Calculations on an O atom (bonded to 3 In; 2.86 Å from the defect) at an O vacancy (charge +2; the missing O was bonded to 3 In and 1 Ga; nearest metals In at 2.4 Å, In at 2.5 Å, Ga at 2.6 Å, In at 2.8 Å and Zn at 3.4 Å) in non-crystalline In–Ga–Zn oxide with [In]:[Ga]:[Zn] = 5:1:6 with r²SCAN (remark: not checked against measurements; a learned potential made the glass; without the cell's charged background, about 0.2 eV higher per unit of positive charge; with the core hole its sign may differ) yield an initial-state O 1s core-level shift (CLS) from the mean O binding energy in the defect-free film of 0.11 eV and an initial-state O 1s core-level binding energy shift relative to the same atom in the defect-free structure of 0.41 eV.
With PBEsol ΔSCF on r2SCAN+rVV10 geometries, we obtain for a C atom (bonded to 3 H and Al; C-Al 1.98 Å) of intact adsorbed AlMe3 on clean m-HfO$_{2}$(001) (coverage 0.95 per nm²) (remark: not checked against measurements; the surface is metastable, as it has a lower form; at best metastable, as a reacted form is lower) a C 1s photoelectron binding-energy shift ΔE$_{b}$, taking C bonded to 3 H and Al in gaseous (CH3)3Al as zero of -0.94 eV.
Calculations on OH adsorbed on β-Si3N4(0001) with 6.0 Si-H and 6.0 NH per nm² (coverage 0.67 per nm², reacted: its O on 1 Si, H came loose from the slab, and in the surface 1 Si-H bond opened) with ωB97M-V//r2SCAN+rVV10 (remark: not checked against measurements; other products may be lower) yield an adsorption energy with surface reaction, referenced to the gas-phase molecule (exothermic negative) of -1.67 eV.
Calculations on an O vacancy plus F close to the interface between SiO$_{2}$ and a polar face of GaN (1.2 Å into the amorphous SiO2 from interface 1, the Ga face, (0001), of GaN against SiO2) with HSE06 (remark: one site in one model; not checked against measurements) yield a detachment energy of fluorine as a free atom, with the charge state staying at +1 of 6.49 eV, a detachment energy of fluorine as a free atom, with the charge state staying at 0 of 5.43 eV, an E$_{b}$ vs. free F atom (E$_{F}$ = E$_{V}$ of GaN, positive when bound) of 3.88 eV and a F binding energy E$_{b}$ (free-atom reference, positive if bound, E$_{F}$ at GaN midgap) of 5.48 eV.
With GGA-PBEsol, we obtain for the band of the wag of SiH2 bonded to two O (one mode per cell) at the reacting site after the step O-SiH2(NHtBu)* + H2O → O-SiH2(OH)* + tBuNH2 (earlier: SiH2(NHtBu)2 binds at O-H and loses NHtBu as tBuNH2) on a-InGaZnO$_{4}$ (6.9 OH/nm²) (1.2 nm² cell) (remark: not checked against measurements; one small patch, and a learned potential made the glass; the product may have lower forms) a per-cell infrared absorption intensity for light polarized normal to the surface of 15 km/mol.
With PBEsol ΔSCF on r2SCAN+rVV10 geometries, we obtain for a surface Rh atom (bonded to 9 Rh, and to S of the adsorbate; 0.1 Å above the adsorbate-free surface's top heavy atom; one of 2 alike) beside intact adsorbed MeSH on adsorbate-free Rh (111) facet (coverage 1.01 per nm²) (remark: its lab check passed, but had no case like this; at best metastable, as a reacted form is lower) a Rh 3d5/2 core-level binding energy relative to E$_{F}$ (calibrated against one experimental peak) of 307.08 eV and a Rh 3d5/2 binding energy shift relative to the substrate peak of -0.14 eV.
Calculations on a C atom (in C10H24N3W; bonded to 3 H and C; one of 6 alike) of reacted W(NtBu)2(NMe2)2 (split into C10H24N3W (on Al and N) and C2H6N (on Al)) on bare, unpassivated (10$\bar{1}$0) AlN (coverage 0.59 per nm²) with r2SCAN+rVV10 (remark: other products may be lower) yield a shortest C–H bond of 1.08 angstrom, a largest bonded C–H distance of 1.09 angstrom, a carbon–carbon bond length of 1.53 angstrom and a height above the topmost non-hydrogen atom of the adsorbate-free surface of 4.8 angstrom.
Calculations on the reaction O-H* + O-Sn(OH)3* → (O)2Sn(OH)2* + H2O (condensation; following O-H* + SnCl4 → O-SnCl3* + HCl and then O-SnCl3* + H2O → O-SnCl2(OH)* + HCl and then O-SnCl2(OH)* + H2O → O-SnCl(OH)2* + HCl and then O-SnCl(OH)2* + H2O → O-Sn(OH)3* + HCl; the grafted Sn is bonded to one O and two OH of the surface) on hydroxylated α-Al$_{2}$O$_{3}$(0001) surface with 15.3 nm⁻² of bridging OH (1.37 nm² cell) with r2SCAN+rVV10 yield a calculated HOMO–LUMO gap of the thin slab before reaction (including surface states) of 4.81 eV, a calculated transition-state bandgap of the thin slab with surface states included of 4.74 eV and a calculated thin-slab band gap including surface states after the reaction and removal of any gaseous product of 4.32 eV.
With r2SCAN molecular dynamics, we obtain for the recoil ejection of H from the surface of Si$_{0.5}$Ge$_{0.5}$(100)-(2×1):H surface (initially one H per dimer atom) with HCl added at a coverage of 1.6 nm⁻² (kick along the outward normal to the H atom, which has 1 H-Ge bond to the surface and lies 0.49 Å below the highest atom, 1.22 nm² cell at 0 K, one trajectory after a recoil of 3.315 eV) an atomic-sphere-projected spin magnetic moment of the hydrogen at 2.26 fs into the trajectory of 0.00 μB, an atomic-sphere-projected spin magnetic moment of the hydrogen at 5.29 fs into the trajectory of 0.00 μB, an atomic-sphere-projected spin magnetic moment of the hydrogen at 9.86 fs into the trajectory of 0.33 μB and an atomic-sphere-projected spin magnetic moment of the hydrogen at 16.39 fs into the trajectory of 0.36 μB.
With HISS, we obtain for H_i in the interfacial region of SiO$_{2}$ on Si(111) (3.4 Å into the amorphous SiO2 from interface 1, bonded to 1 O at charge +1, bonded to 1 Si at charge -1) (remark: one site in one model; a metastable level in HSE06; includes a wider rearrangement of the stack; its rebonding leaves an atom further out short of a bond; the H stays a proton, with its electrons on the stack's own atoms; the same calculation in HSE06 missed its lab check) an ε(0/-1) − E$_{VBM}$, Si of 1.00 eV.
With GGA-PBEsol, we obtain for randomly distributed O interstitials in Co$_{2}$Si (space group Pnma, no. 62) (3.1 per 100 lattice sites, begun with parallel moments) a D$_{calc}$ of 7.74 g cm⁻³ and a volume dilatation referred to a perfect lattice of as many sites (uncertain by no less than 0.5 percentage points) of 2.6 %.
With r2SCAN on HSE06 geometries, we obtain for the F$_{\mathrm{O}}$–F$_{\mathrm{O}}$ complex in α-quartz GeO$_{2}$ (space group P3$_{1}$21, no. 152) (charge -1, spin 1/2, about C1 symmetry, nucleus: Ge with 2 O at 1.82 Å, 1 F at 1.83 Å and 1 Ge at 2.67 Å, with the most spin) (remark: this charge is never the stable one; the isotropic part lacks core polarization) an isotropic component of the germanium-73 hyperfine tensor of -656 MHz and a uniaxial part (A∥ − A$_{iso}$)/2 of the Ge-73 hyperfine tensor of -9.58 MHz.
With rev-vdW-DF2, we obtain for an ordered monolayer of the sulfonic acid C10H5F17O3S (R-SO3H → RSO3* + ½ H2, R = 1H,1H,2H,2H-perfluorodecyl) on pristine (110) face of RuAl (3.19 molecules per nm², 2 per cell) (remark: not checked against measurements; r2SCAN+rVV10's magnetism here may be an artefact) a reaction energy per molecule relative to the uncoated surface and gas-phase molecules (negative = favorable) of -2.37 eV, an areal reaction energy ΔE/A (uncoated surface and gas as reference, ΔE < 0 favorable) of -7.6 eV/nm² and a Φ$_{bare}$ of 4.97 eV.
Calculations on Au on Ti's site in RuTi (space group Pm-3m) with r²SCAN (remark: not checked against measurements; may not be converged with the cell's size) yield a heat of solution of gold (references: bulk Au and bulk Ti) of 2.46 eV.
With r²SCAN, we obtain for Ga solute atom at an Hf lattice site near the I2 SF on (0001) of Hf (space group P6$_{3}$/mmc, no. 194) (remark: not checked against measurements) an E$_{seg}$ at the site nearest the fault plane, negative for binding of -0.278 eV.
With DD-RSH-CAM, we obtain for a Fe$_{\mathrm{C}}$ center in Si$_{2}$CN$_{4}$ (space group Aea2, no. 41) (remark: the carriers may be the host's own; a charge may not be stable; this method missed its lab check) a max. stable charge state q of 2 e and a lowest stable defect charge state of -4 e.